## S7 Se1 Sn2 Ta2 in No. 156, at 1 GPa
DFT (LDA) results
near-Fermi-level density of states (DOS, window half-width ≈ 0.4 eV): 0.309 states/eV per atom

## Sb4S3 in R-3m, -1.5% biaxial strain in the (0001) plane
DFT (LDA) results
near-Fermi-level density of states (DOS, window half-width ≈ 0.4 eV): 0.119 states/eV per atom

## As6 Bi1 Ga4 In4 Sb1 in No. 6
DFT (LDA) results
near-Fermi-level density of states (DOS, window half-width ≈ 0.4 eV): 0.094 states/eV per atom

## Hf3V4N7 in C2/m, on the lattice of Hf3Nb4N7
DFT-r2SCAN results
near-Fermi-level density of states (DOS, window half-width ≈ 0.4 eV): 0.266 states/eV per atom
G<sub>Hill</sub>: 104.6 GPa
Hill-averaged Young's modulus: 251.4 GPa
ν<sub>H</sub>: 0.201
polycrystalline P-wave velocity: 5.629 km s⁻¹
transverse sound velocity v<sub>t</sub> of the polycrystalline aggregate: 3.442 km s⁻¹

## Re1 S2 Te2 W1 in No. 8
rVV10 results
near-Fermi-level density of states (DOS, window half-width ≈ 0.4 eV): 0.240 states/eV per atom

## Cu9 Ge1 In2 in No. 123, +2% biaxial strain in the (110) plane
HISS+SOC results
near-Fermi-level density of states (DOS, window half-width ≈ 0.4 eV): 0.248 states/eV per atom
total energy per atom referenced to zero strain: 6.986 meV per atom
mean in-plane stress (negative in compression): 3.902 GPa

## Pd1 Pt1 Ru6 Si4 in No. 6
r²SCAN+rVV10 results
near-Fermi-level density of states (DOS, window half-width ≈ 0.4 eV): 0.689 states/eV per atom

## Ge1 Mo1 Si1 Ta1 Ti2 in No. 6, +1.2% shear strain between [001] and [010]
vdW-DF-cx results
near-Fermi-level density of states (DOS, window half-width ≈ 0.4 eV): 0.703 states/eV per atom

## ZrTiIr4Cu2 in P4/mmm
DFT-PBEsol results
near-Fermi-level density of states (DOS, window half-width ≈ 0.4 eV): 0.711 states/eV per atom

## Ag1 Au1 Cu4 in No. 12, -1% uniaxial strain along [010]
DFT (LDA) results
near-Fermi-level density of states (DOS, window half-width ≈ 0.4 eV): 0.273 states/eV per atom

## Fe1 Mn1 Ni1 Pt1 in No. 47
DFT (LDA) results
near-Fermi-level density of states (DOS, window half-width ≈ 0.4 eV): 1.085 states/eV per atom
largest local spin magnetic moment μ<sub>spin</sub>: 2.885 Bohr magnetons

## Ba4 Bi1 O6 in No. 167, +2.4% biaxial strain in the (10-10) plane
DFT-PBEsol results
near-Fermi-level density of states (DOS, window half-width ≈ 0.4 eV): 0.235 states/eV per atom
total energy per atom referenced to zero strain: 8.641 meV per atom
mean in-plane stress (negative in compression): 2.970 GPa